DFT results

According to HISS, Si on La's site in hexagonal La2O3 [P-3m1] (net spin 0 μB at charge +1 and 1 μB at charge 0) (remark: one charge is never the lowest (negative U); depends on the cell's size; such values missed their lab check) has a relaxation energy (charge +1, from the geometry of charge 0) of 1.13 eV, a Huang Rhys factor (charge +1, from the geometry of charge 0) of 36, an effective phonon energy (charge +1, along the +1/0 configuration coordinate) of 26 meV and an effective phonon energy (charge 0, along the +1/0 configuration coordinate) of 26 meV.

At the HISS level, a pair made of an As-site vacancy and a Se-on-As substitution in GaAs (net spin moment: 0 μB for charge +2, 1 μB for charge +1) (remark: one charge is never the lowest (negative U); the pair isn't bound at some charges; such values missed their lab check) shows a relaxation energy (charge +2, from the geometry of charge +1) of 0.55 eV and a relaxation energy (charge +1, from the geometry of charge +2) of 0.60 eV.

At the HISS level, As on O's site in α-Al2O3 [R-3c] (net spin 1 μB at charge +2 and 0 μB at charge +1) (remark: one charge is never the lowest (negative U); such values missed their lab check) shows a relaxation energy (charge +2, from the geometry of charge +1) of 1.45 eV, a Huang Rhys factor (charge +2, from the geometry of charge +1) of 29, an effective phonon energy (charge +2, along the +2/+1 configuration coordinate) of 42 meV, a relaxation energy (charge +1, from the geometry of charge +2) of 1.56 eV, a Huang Rhys factor (charge +1, from the geometry of charge +2) of 32 and an effective phonon energy (charge +1, along the +2/+1 configuration coordinate) of 41 meV.

According to HISS, a Pd-on-Zr substitution in monoclinic ZrO2 (net spin moment: 0 μB for charge -2, 1 μB for charge -3) (remark: such values missed their lab check) has a relaxation energy (charge -2, from the geometry of charge -3) of 1.49 eV, a Huang Rhys factor (charge -2, from the geometry of charge -3) of 28, an effective phonon energy (charge -2, along the -2/-3 configuration coordinate) of 49 meV, a relaxation energy (charge -3, from the geometry of charge -2) of 1.43 eV, a Huang Rhys factor (charge -3, from the geometry of charge -2) of 31 and an effective phonon energy (charge -3, along the -2/-3 configuration coordinate) of 42 meV.

At the HISS level, a pair made of a S-on-N substitution and an O-on-N substitution in GaN (net spin moment: 1 μB for charge +1, 0 μB for charge 0) (remark: one charge is never the lowest (negative U); the pair isn't bound at some charges; such values missed their lab check) shows a relaxation energy (charge +1, from the geometry of charge 0) of 1.39 eV and a relaxation energy (charge 0, from the geometry of charge +1) of 1.10 eV.

According to HISS, a pair made of interstitial C and a S-on-C substitution in 4H-SiC (h configuration on the C sublattice, M(q = +1) = 1 μ_B, M(q = 0) = 0 μ_B, with the q = 0 state metastable) (remark: such values missed their lab check) has a relaxation energy (charge +1, from the geometry of charge 0) of 0.71 eV, a Huang Rhys factor (charge +1, from the geometry of charge 0) of 17, an effective phonon energy (charge +1, along the +1/0 configuration coordinate) of 39 meV, a relaxation energy (charge 0, from the geometry of charge +1) of 0.56 eV, a Huang Rhys factor (charge 0, from the geometry of charge +1) of 11 and an effective phonon energy (charge 0, along the +1/0 configuration coordinate) of 47 meV.

At the DD-r²SCAN level, a pair made of a substitutional C atom and a substitutional Bi atom in Ge (net spin moment: 0 μB for charge +1, 1 μB for charge 0) (remark: such values missed their lab check) shows a relaxation energy (charge +1, from the geometry of charge 0) of 0.32 eV, a Huang Rhys factor (charge +1, from the geometry of charge 0) of 17, an effective phonon energy (charge +1, along the +1/0 configuration coordinate) of 19 meV and an effective phonon energy (charge 0, along the +1/0 configuration coordinate) of 12 meV.

At the HSE06 level, a Ti-on-Al substitution in AlAs (net spin moment: 0 μB for charge +1, 1 μB for charge 0) (remark: such values missed their lab check) shows a relaxation energy (charge +1, from the geometry of charge 0) of 0.18 eV, a Huang Rhys factor (charge +1, from the geometry of charge 0) of 6.5, an effective phonon energy (charge +1, along the +1/0 configuration coordinate) of 26 meV, a relaxation energy (charge 0, from the geometry of charge +1) of 0.18 eV, a Huang Rhys factor (charge 0, from the geometry of charge +1) of 6.5 and an effective phonon energy (charge 0, along the +1/0 configuration coordinate) of 26 meV.

According to r2SCAN, interstitial O in wurtzite ZnO [P63mc] (net spin 1 μB at charge +1 and 0 μB at charge 0) (remark: one charge would lose its carrier to a band; from an extrapolated curve; such values missed their lab check) has a relaxation energy (charge +1, from the geometry of charge 0) of 0.58 eV and a Huang Rhys factor (charge +1, from the geometry of charge 0) of 23.

According to DD-r²SCAN, a P-on-Ga antisite defect in GaP (net spin moment: 1 μB for charge +1, 0 μB for charge 0) (remark: from an extrapolated curve; such values missed their lab check) has a relaxation energy (charge +1, from the geometry of charge 0) of 1.40 eV.

According to DD-r²SCAN, a pair made of a Li interstitial defect and a Zr-on-Si substitution in quartz (SiO2) [P3_221] (net spin moment: 1 μB for charge 0, 0 μB for charge -1) (remark: a lower electronic state was found; such values missed their lab check) has a relaxation energy (charge 0, from the geometry of charge -1) of 4.10 eV and a relaxation energy (charge -1, from the geometry of charge 0) of 2.52 eV.

At the HISS level, a pair made of an O-site vacancy and a C-on-O substitution in monoclinic HfO2 (4-fold Hf-coordinated O site (mean distance 2.20 Å) and 3-fold Hf-coordinated O site (mean distance 2.08 Å), total magnetic moment 1 μB for q = -1 and 0 μB for q = -2, metastable configuration for q = -2) (remark: such values missed their lab check) shows a relaxation energy (charge -1, from the geometry of charge -2) of 1.05 eV, a Huang Rhys factor (charge -1, from the geometry of charge -2) of 35, an effective phonon energy (charge -1, along the -1/-2 configuration coordinate) of 24 meV, a relaxation energy (charge -2, from the geometry of charge -1) of 0.97 eV, a Huang Rhys factor (charge -2, from the geometry of charge -1) of 33 and an effective phonon energy (charge -2, along the -1/-2 configuration coordinate) of 23 meV.

According to HISS, a pair made of a F interstitial defect and an Al-on-Ga substitution in InGaZnO4 [P2/m] (no cation disorder, net spin moment per supercell 1 μB in charge state 0 and 0 μB in charge state -1) (remark: such values missed their lab check) has a relaxation energy (charge 0, from the geometry of charge -1) of 1.37 eV, a Huang Rhys factor (charge 0, from the geometry of charge -1) of 51, an effective phonon energy (charge 0, along the 0/-1 configuration coordinate) of 23 meV, a relaxation energy (charge -1, from the geometry of charge 0) of 1.56 eV, a Huang Rhys factor (charge -1, from the geometry of charge 0) of 52 and an effective phonon energy (charge -1, along the 0/-1 configuration coordinate) of 27 meV.

At the r2SCAN level, Ge on Zn's site in zinc-blende ZnS [F-43m] (net spin 0 μB at charge +2 and 1 μB at charge +1) (remark: such values missed their lab check) shows a relaxation energy (charge +2, from the geometry of charge +1) of 0.74 eV, a Huang Rhys factor (charge +2, from the geometry of charge +1) of 21, an effective phonon energy (charge +2, along the +2/+1 configuration coordinate) of 34 meV, a relaxation energy (charge +1, from the geometry of charge +2) of 0.78 eV, a Huang Rhys factor (charge +1, from the geometry of charge +2) of 25 and an effective phonon energy (charge +1, along the +2/+1 configuration coordinate) of 31 meV.

At the HISS level, interstitial H in 2H-WS2 [P63/mmc] (net spin 0 μB at charge +1 and 1 μB at charge 0, in a metastable form at charge +1) (remark: from an extrapolated curve; such values missed their lab check) shows a relaxation energy (charge 0, from the geometry of charge +1) of 0.73 eV.

At the HSE06 level, a pair made of a N-site vacancy and a Si-on-Al substitution in AlN (net spin moment: 1 μB for charge +1, 0 μB for charge 0) (remark: such values missed their lab check) shows a relaxation energy (charge +1, from the geometry of charge 0) of 0.80 eV, a Huang Rhys factor (charge +1, from the geometry of charge 0) of 16, an effective phonon energy (charge +1, along the +1/0 configuration coordinate) of 44 meV, a relaxation energy (charge 0, from the geometry of charge +1) of 0.76 eV, a Huang Rhys factor (charge 0, from the geometry of charge +1) of 14 and an effective phonon energy (charge 0, along the +1/0 configuration coordinate) of 46 meV.

According to HISS, a Cu-on-Si substitution in Si2N2O [Cmc2_1] (net spin moment: 4 μB for charge +1, 3 μB for charge 0) (remark: such values missed their lab check) has a relaxation energy (charge +1, from the geometry of charge 0) of 0.94 eV, a Huang Rhys factor (charge +1, from the geometry of charge 0) of 15, an effective phonon energy (charge +1, along the +1/0 configuration coordinate) of 52 meV, a relaxation energy (charge 0, from the geometry of charge +1) of 1.00 eV, a Huang Rhys factor (charge 0, from the geometry of charge +1) of 15 and an effective phonon energy (charge 0, along the +1/0 configuration coordinate) of 59 meV.

At the r2SCAN level, a pair made of a H interstitial defect and a Li-on-Ga substitution in beta-Ga2O3 [C2/m] (Ga site with 4 O ligands, mean bond length 1.84 Å, net spin moment 2 μB when the charge is +1 and 1 μB when it is 0) (remark: from an extrapolated curve; such values missed their lab check) shows a relaxation energy (charge +1, from the geometry of charge 0) of 0.76 eV and a Huang Rhys factor (charge +1, from the geometry of charge 0) of 17.

At the HSE06 level, Hg on Ti's site in tetragonal SrTiO3 [I4/mcm] (net spin 1 μB at charge -1 and 0 μB at charge -2) (remark: one charge is never the lowest (negative U); depends on the cell's size; may include a distortion of the host itself; such values missed their lab check) shows a relaxation energy (charge -1, from the geometry of charge -2) of 0.95 eV, a Huang Rhys factor (charge -1, from the geometry of charge -2) of 32, an effective phonon energy (charge -1, along the -1/-2 configuration coordinate) of 23 meV, a relaxation energy (charge -2, from the geometry of charge -1) of 1.09 eV, a Huang Rhys factor (charge -2, from the geometry of charge -1) of 36 and an effective phonon energy (charge -2, along the -1/-2 configuration coordinate) of 24 meV.

According to HSE06, a Hg-on-Mg substitution in MgO (net spin moment: 1 μB for charge -1, 0 μB for charge -2) (remark: such values missed their lab check) has a relaxation energy (charge -1, from the geometry of charge -2) of 1.14 eV, a Huang Rhys factor (charge -1, from the geometry of charge -2) of 16, an effective phonon energy (charge -1, along the -1/-2 configuration coordinate) of 63 meV, a relaxation energy (charge -2, from the geometry of charge -1) of 1.05 eV, a Huang Rhys factor (charge -2, from the geometry of charge -1) of 15 and an effective phonon energy (charge -2, along the -1/-2 configuration coordinate) of 63 meV.

At the DD-r²SCAN level, a Sb-on-Hf substitution in hafnon (HfSiO4) (net spin moment: 1 μB for charge -2, 0 μB for charge -3) (remark: one charge is never the lowest (negative U); a lower electronic state was found; such values missed their lab check) shows a relaxation energy (charge -2, from the geometry of charge -3) of 2.90 eV and a relaxation energy (charge -3, from the geometry of charge -2) of 1.61 eV.

According to r2SCAN, a pair made of a H interstitial defect and an Y-on-Zr substitution in ordered Hf0.5Zr0.5O2 [Pc] (total spin moment of 1 μB in the -1 charge state and 0 μB in the -2 charge state, with a metastable structure in the -2 charge state) (remark: one charge is never the lowest (negative U); such values missed their lab check) has a relaxation energy (charge -1, from the geometry of charge -2) of 1.88 eV.

At the HISS level, Mg on B's site in BN [F-43m] (net spin 1 μB at charge 0 and 0 μB at charge -1) (remark: from an extrapolated curve; such values missed their lab check) shows a relaxation energy (charge 0, from the geometry of charge -1) of 0.54 eV and a Huang Rhys factor (charge 0, from the geometry of charge -1) of 4.6.

At the HISS level, a pair made of a Cl interstitial defect and a substitutional Bi atom in Si (net spin moment: 1 μB for charge +1, 0 μB for charge 0) (remark: it has rearranged away from the named sites; one charge is never the lowest (negative U); the pair isn't bound at some charges; such values missed their lab check) shows a relaxation energy (charge +1, from the geometry of charge 0) of 0.16 eV, a Huang Rhys factor (charge +1, from the geometry of charge 0) of 16, an effective phonon energy (charge +1, along the +1/0 configuration coordinate) of 10 meV, a relaxation energy (charge 0, from the geometry of charge +1) of 0.16 eV, a Huang Rhys factor (charge 0, from the geometry of charge +1) of 15 and an effective phonon energy (charge 0, along the +1/0 configuration coordinate) of 10 meV.

According to HISS, Y on Zr's site in ZrSiO4 [I41/amd] (net spin 2 μB at charge +1 and 1 μB at charge 0) (remark: from an extrapolated curve; such values missed their lab check) has a relaxation energy (charge +1, from the geometry of charge 0) of 1.22 eV and a Huang Rhys factor (charge +1, from the geometry of charge 0) of 28.

According to DD-r²SCAN, a B-on-Ge substitution in quartz-type GeO2 (total spin moment of 2 μB in the +1 charge state and 1 μB in the 0 charge state, with a metastable structure in the 0 charge state) (remark: the same atoms are lower as another defect; such values missed their lab check) has a relaxation energy (charge +1, from the geometry of charge 0) of 1.34 eV, a Huang Rhys factor (charge +1, from the geometry of charge 0) of 31, an effective phonon energy (charge +1, along the +1/0 configuration coordinate) of 38 meV, a relaxation energy (charge 0, from the geometry of charge +1) of 1.83 eV, a Huang Rhys factor (charge 0, from the geometry of charge +1) of 54 and an effective phonon energy (charge 0, along the +1/0 configuration coordinate) of 31 meV.

At the r2SCAN level, Mo on In's site next to interstitial H in bixbyite In2O3 [Ia-3] (on the In site with 6 O neighbours at a mean 2.19 Å, net spin 1 μB at charge +3 and 2 μB at charge +2) (remark: the pair isn't bound at some charges; from an extrapolated curve; such values missed their lab check) shows a relaxation energy (charge +2, from the geometry of charge +3) of 0.75 eV and a Huang Rhys factor (charge +2, from the geometry of charge +3) of 16.

At the r2SCAN level, S on C's site next to a vacancy of C in C [Fd-3m] (net spin 0 μB at charge 0 and 1 μB at charge -1) (remark: such values missed their lab check) shows a relaxation energy (charge 0, from the geometry of charge -1) of 0.20 eV, a Huang Rhys factor (charge 0, from the geometry of charge -1) of 2.2, an effective phonon energy (charge 0, along the 0/-1 configuration coordinate) of 91 meV, a relaxation energy (charge -1, from the geometry of charge 0) of 0.20 eV, a Huang Rhys factor (charge -1, from the geometry of charge 0) of 2.1 and an effective phonon energy (charge -1, along the 0/-1 configuration coordinate) of 91 meV.

According to HISS, an Ag-on-Ga substitution in CuAu-I ordered In0.5Ga0.5As [P-4m2] (net spin moment: 1 μB for charge -1, 0 μB for charge -2) (remark: such values missed their lab check) has a relaxation energy (charge -1, from the geometry of charge -2) of 0.10 eV, a Huang Rhys factor (charge -1, from the geometry of charge -2) of 7.4, an effective phonon energy (charge -1, along the -1/-2 configuration coordinate) of 12 meV, a relaxation energy (charge -2, from the geometry of charge -1) of 0.11 eV, a Huang Rhys factor (charge -2, from the geometry of charge -1) of 7.7 and an effective phonon energy (charge -2, along the -1/-2 configuration coordinate) of 12 meV.

According to HSE06, a Si-on-Y substitution in cubic Y2O3 (6-fold O-coordinated Y site, mean distance 2.28 Å, total magnetic moment 1 μB for q = 0 and 0 μB for q = -1, metastable configuration for q = 0) (remark: it has rearranged away from the named sites; one charge is never the lowest (negative U); such values missed their lab check) has a relaxation energy (charge 0, from the geometry of charge -1) of 1.45 eV, a Huang Rhys factor (charge 0, from the geometry of charge -1) of 33, an effective phonon energy (charge 0, along the 0/-1 configuration coordinate) of 40 meV, a relaxation energy (charge -1, from the geometry of charge 0) of 1.46 eV, a Huang Rhys factor (charge -1, from the geometry of charge 0) of 31 and an effective phonon energy (charge -1, along the 0/-1 configuration coordinate) of 44 meV.

According to DD-r²SCAN, Cu on Sn's site in rutile SnO2 [P42/mnm] (net spin 3 μB at charge 0 and 2 μB at charge -1) (remark: the spin is unsure; such values missed their lab check) has a relaxation energy (charge 0, from the geometry of charge -1) of 1.10 eV, a Huang Rhys factor (charge 0, from the geometry of charge -1) of 31, an effective phonon energy (charge 0, along the 0/-1 configuration coordinate) of 30 meV, a relaxation energy (charge -1, from the geometry of charge 0) of 1.21 eV, a Huang Rhys factor (charge -1, from the geometry of charge 0) of 31 and an effective phonon energy (charge -1, along the 0/-1 configuration coordinate) of 34 meV.

According to HSE06, a Ta-on-Ge substitution in α-GeSe (remark: a charge may not be stable; unreliable, as a larger cell changes the relaxation energy greatly) has a relaxation energy (electron capture at charge +1) of 0.52 eV.